reaction Co(CH3N(CH3)CH2CHN(CH3)CH3)Cl* → CoCl* + CH3N(CH3)CH2CHN(CH3)CH3* on Co(0001) by rev-vdW-DF2 (remark: an earlier saddle may be higher) → stretched Co-C bond length in the TS geometry (bond breaking) 2.53 angstrom, ν_imag of the transition state (magnitude, slab frozen) 108 cm-1, q_Bader(ads) at the TS -0.40 e, ΔZPE‡ (forward) -0.07 eV
Co(CH2CHCH2)(CO)3* → Co(CO)3* + CH2CHCH2* over CoSi(100) terminated by Co and Si, CH3 precoverage 5.1 nm⁻², periodic surface cell of 1.56 square nanometres by rev-vdW-DF2 (remark: the barrier may be too high, as the path starts above the reactants' lowest state) → stretched Co-C bond length in the TS geometry (bond breaking) 3.12 angstrom, ν_imag of the transition state (magnitude, slab frozen) 160 cm-1, q_Bader(ads) at the TS -1.45 e, ΔZPE‡ (forward) -0.07 eV